{"compound": "BiScO3 (bismuth scandate)", "space_group": "R-3", "method": "r²SCAN", "remark": "without LO-TO splitting", "highest phonon wavenumber at q = 0 (without LO–TO splitting) [cm^-1]": 692}
{"compound": "AlB6GdNO17Sr5Y", "space_group": "P1", "method": "r²SCAN", "crystallographic density D_x [g cm⁻³]": 4.60, "ΔE vs. competing phases [meV per atom]": 52, "E_coh [eV atom⁻¹]": 6.51}
{"compound": "Cu3Ta7O19", "space_group": "P63/m", "method": "PBEsol", "theoretical bandgap [eV]": 1.21}
{"compound": "C2Cr2Fe", "space_group": "Cmcm", "method": "r²SCAN", "theoretical bandgap [eV]": 0.00}
{"compound": "Mg12Be12Al3Si22P47", "space_group": "P1", "method": "LAK", "formation energy from the elements [eV atom⁻¹]": -0.42}
{"compound": "N2O3Zr3", "space_group": "P-1", "system": "(1-10) face", "method": "PBEsol", "ionization potential [eV]": 5.45}
{"compound": "Ca3InAs3", "space_group": "Pnma", "method": "r2SCAN+rVV10", "crystallographic density D_x [g cm⁻³]": 4.27, "ΔE vs. competing phases [meV per atom]": -13, "E_coh [eV atom⁻¹]": 3.83}
{"compound": "AgGe2Ti", "space_group": "P-1", "method": "r²SCAN", "modulus of rigidity (G) [GPa]": 38, "Young's modulus E [GPa]": 101}
{"compound": "SeSiTe", "space_group": "Cc", "method": "r2SCAN+rVV10", "magnetic moment [μB/atom]": 0.00}
{"compound": "Al2CaGeO6", "space_group": "P-1", "method": "r²SCAN", "B_0 [GPa]": 142}
{"compound": "Cs2LiInBi2", "space_group": "P-4m2", "method": "r2SCAN+rVV10", "crystallographic density D_x [g cm⁻³]": 5.97, "ΔE vs. competing phases [meV per atom]": 8, "E_coh [eV atom⁻¹]": 2.39, "density of states at the Fermi level [per eV per atom]": 0.04}
{"compound": "Sc4Sn3O12", "space_group": "P-1", "system": "carriers: electrons", "method": "HSE06 with spin-orbit coupling where it matters, over all directions", "electron band mass [mₑ]": 0.47}